DFT results

We ran vdW-DF2 on HNMe2 adsorbed on bare Ni(100) (coverage 1.04 per nm², intact) and found that its min. d(N–Ni), adsorbate N to surface Ni is 2.12 Å.